According to r2SCAN, monoclinic CN₅Ti₆ (C2/m) has a net magnetic moment of 0.00 μB/atom.
According to r2SCAN, Bi7Ru16SbO48 (P-31m) has a net magnetic moment of 0.00 μB/atom.
According to a search for surface states (r2SCAN), tetragonal Ga₂GeSe (I4̄2d) has a computed reach of empty surface states into the gap of 0.00 eV, a computed reach of filled surface states into the gap of 0.03 eV and a computed part of the gap that surface states fill of 0.03 eV.
According to r2SCAN+U, monoclinic Bi₂MgMnO₆ (P2₁/c) has a net magnetic moment of 0.00 μB/atom.
At the r2SCAN level, the orthorhombic Ni₈Si₂Zn(121) surface (Immm) (spin-restricted) shows a work function of 4.66 eV.
At the HSE06 level, orthorhombic BaMgO₂ (Pnma) shows a computed least direct gap of 4.43 eV and a computed band gap with spin-orbit coupling of 4.42 eV.
At the r2SCAN+U level, LaBi3Ni4O12 (P1) shows a volume of 11.8 Å³/atom.
According to derived from HSE06, and from the study of self-trapping (r2SCAN, with the carrier's self-interaction removed), with any spin-orbit correction, double perovskite Ba₂MoO₆Zn has a computed band gap, with any spin-orbit shift, less the depth of the self-trapped electron's level of 2.44 eV.
At the r2SCAN level, monoclinic Ge₂O₆Sn (C2/c) (remark: without LO-TO splitting) shows a highest zone-center phonon frequency of 983 cm-1.
At the r2SCAN+rVV10 level, orthorhombic O₇Si₂SrTi (Cmcm) shows a volume of 12.3 Å³/atom.
According to r2SCAN, a neutral O monovacancy in rhombohedral Lu₄O₉Sr₃ (R32) has a change of the net moment by a vacancy of 0.00 μB.
According to HSE06, BaSrZnWO6 (F-43m) has a formation energy of -2.49 eV/atom.